First-principles data

[r²SCAN with HSE06 band edges] rhombohedral LiNbO3 (R3c), Se_O: zero-phonon line for hole capture in charge state 0 = 2.66 eV, lattice reorganization energy λ (h⁺ capture, initial q = 0) = 0.97 eV, avg. phonon energy (h⁺ capture at q = 0) = 57 meV, lower bound on the Huang–Rhys factor S for hole capture in charge state 0 = 17.1, crossing-point barrier for nonradiative multiphonon hole capture by the center in charge state 0 = 0.74 eV, free-to-bound emission linewidth at 300 K (hole capture in charge state 0) = 0.62 eV
[DD-RSH-CAM] cubic ordered In0.25Al0.75As (P-43m), N_i, alloy with an ordered atomic arrangement (remark: a lower state may be missing; this method missed its lab check on levels): E_ZPL (electron capture, initial charge 0) = 1.19 eV, relaxation energy for electron capture in charge state 0 = 0.48 eV, mean energy of the phonons coupled to electron capture by a center of charge 0 = 38 meV, lower bound on the HR factor for electron capture at charge 0 = 12.5, classical nonradiative multiphonon (NMP) barrier for electron capture in charge state 0 = 0.27 eV, emission maximum assuming radiative electron capture by a center of charge 0 = 0.72 eV
[HSE] beta-Si3N4 (P63/m), B_i (remark: a lower state may be missing; the guest may have taken a host atom's site; this method missed its lab check on levels): zero-phonon line for hole capture in charge state 0 = 3.48 eV
[HSE] rhombohedral YOF (R-3m), Br on O's site (remark: the carriers may be the host's own; this method missed its lab check on levels): zero-phonon line for hole capture in charge state 0 = 5.57 eV, lattice reorganization energy λ (h⁺ capture, initial q = 0) = 1.21 eV, avg. phonon energy (h⁺ capture at q = 0) = 58 meV, lower bound on the Huang–Rhys factor S for hole capture in charge state 0 = 20.8, crossing-point barrier for nonradiative multiphonon hole capture by the center in charge state 0 = 3.94 eV, PL peak position for radiative hole capture by the 0 charge state = 4.36 eV
[HSE] ZrSiO4 (I41/amd), vanadium (V, which isn't a vacancy) on Zr's site (remark: this method missed its lab check on levels): E_ZPL (electron capture, initial charge 0) = 4.05 eV, relaxation energy for electron capture in charge state 0 = 1.35 eV, mean energy of the phonons coupled to electron capture by a center of charge 0 = 69 meV, lower bound on the HR factor for electron capture at charge 0 = 19.7, classical nonradiative multiphonon (NMP) barrier for electron capture in charge state 0 = 1.35 eV, emission maximum assuming radiative electron capture by a center of charge 0 = 2.70 eV